According to r²SCAN, CsFeMoO<sub>5</sub> (space group P2<sub>1</sub>2<sub>1</sub>2<sub>1</sub>) has a volume of 22.2 Å³ per atom.
At the r2SCAN+U+rVV10 level, Fe<sub>7</sub>Te<sub>2</sub>I<sub>10</sub> (space group C2/m) shows a volume of 34.6 Å³ per atom.
At the r²SCAN level, Mn<sub>3</sub>Co (space group Pm-3m) (treated as non-magnetic) shows a volume of 10.3 Å³ per atom.
At the r²SCAN level, Mn<sub>3</sub>Ir<sub>4</sub> (space group R3) shows a volume of 14.0 Å³ per atom.